First-principles data

compound; symmetry; case; lab value; theory; remark; ΔH_f [eV per atom]
trigonal Cd6S4SeTe; P3m1, #156; -; -; PET-MAD-S 1.6 (machine-learned potential); -; -0.75
trigonal B3AlN2P2; P3m1, #156; -; -; r2SCAN; -; -0.55
orthorhombic Cu6MoZr; Pmm2, #25; -; -; WC; doubtful: it includes the strain energy of another functional's geometry; 0.06
orthorhombic GePb8C; Imm2, #44; -; -; PBE; -; 0.60
trigonal ZnHgTe2; P3m1, #156; -; -; PET-OMat-S (machine-learned potential); -; -0.29
CuInSnO4; Pmc21; -; -; r2SCAN; -; -1.35
orthorhombic Ni2Pt4Ge3; Amm2, #38; -; -; PBEsol; -; -0.34
tetragonal MgBe3O4; I-42m, #121; -; -; MACE-MPA-0 (machine-learned potential); -; -2.76
tetragonal NaAgO; P4/nmm, #129; -; -; PBEsol; -; -0.50
monoclinic GaBiO3; C2/m, #12; -; -; r2SCAN; doubtful: it includes the strain energy of another functional's geometry; -1.54
GeSb2Se2Te2; -; sheet; -; LDA; -; -0.10
C14 Cr2Ta; -; -; Cr2Ta (cubic, Fd-3m): formation enthalpy -27 kJ/mol (298 K); r2SCAN; -; 0.07
tetragonal TlAlF4 (thallium tetrafluoroaluminate); I4/mcm, #140; -; -; LDA; -; -3.28
orthorhombic TaNb3O8; C222, #21; -; -; WC; -; -2.78
rhombohedral GaAlS3; R32, #155; -; -; MACE-MPA-0 (machine-learned potential); -; -0.74
rhombohedral Al8P7As; R3, #146; -; -; PBEsol; -; -0.42